{"formula": "methylated amorphous SiO2 (a model of SiOCH), with 2.8 Si-CH3 and 1.4 OH per nm²", "case": "reaction MeSO3H → O3SMe* + H* (by O-H scission, opening one of the surface's Si-O bonds; MeSO3H = methanesulfonic acid), 1.45 nm² cell, gas at 10 Pa", "xc": "transition-state theory on ωB97M-V//r2SCAN+rVV10", "remark": "r2SCAN+rVV10 missed its lab check on sticking probabilities; one patch of a glass that a learned potential made; the slab may have a lower form; with estimated vibrations", "log10[k(250 °C)/s⁻¹] for the adsorbed precursor state reacting": -2.0}